First-principles data

a-SiO2 (4.1 OH/nm²), band of the O-H stretch of OH bonded to Si (one mode per cell) at the reacting site before the step O-H* + O-Hf(OH)3* → (O)2Hf(OH)2* + H2O (earlier: HfCl4 binds at O-H and loses Cl as HCl, then H2O replaces the grafted group's Cl with OH, releasing HCl (three times)), lateral cell size 1.5 nm²
functional: DFT (PBEsol)
remark: not checked against measurements; one small patch, and a learned potential made the glass; rough, from few k-points
infrared intensity (per cell, summed over both in-plane directions): 110 km/mol